Calculated properties

At the r2SCAN level, the (101) surface of ScCoSn (space group Pnma) shows a work function of 3.76 eV.
According to Boltzmann equation in r2SCAN+rVV10, with Mg's mass set to 65.4, monoclinic MgTe₃Zn₂ (space group Cc) (temperature: 300, mass of: Mg, mass: 65.4) has a share of the heat-carrying phonons' scattering that is by four-phonon collisions at 300 K by the Boltzmann equation in r2SCAN, with one element's mass changed of 20.9 %, a free path beyond which half of the heat is carried at 300 K by the Boltzmann equation in r2SCAN, with one element's mass changed of 285.0 nm, a lattice thermal conductivity along a at 300 K by the Boltzmann equation in r2SCAN, with one element's mass changed of 10.99 W/(m K), a lattice thermal conductivity along b at 300 K by the Boltzmann equation in r2SCAN, with one element's mass changed of 10.10 W/(m K) and a lattice thermal conductivity along c at 300 K by the Boltzmann equation in r2SCAN, with one element's mass changed of 10.80 W/(m K).
At the r2SCAN level, BaPd2Sb2 (space group P4/nmm) shows a density of 8.01 g/cm³, an energy above competing phases of -32 meV/atom, a cohesive energy of 3.92 eV/atom and a states at Fermi level of 0.52 per eV per atom.
At the r2SCAN level, Mn2Pd4GaSb (space group P4/mmm) shows a magnetic moment of 1.07 μB/atom.